With r2SCAN meta-GGA, we obtain for Os5Cu3 (space group P-6m2) a volume of 13 A^3/atom. With r2SCAN meta-GGA, we obtain for Gd2Co2GeC (space group Immm) a volume of 17 A^3/atom.